Computed values

When Hf3In in Pm-3n (at a pressure of 6 GPa) is calculated with r²SCAN (remark: without LO-TO splitting), the maximum zone-center phonon frequency (no LO-TO splitting) is 219 cm-1.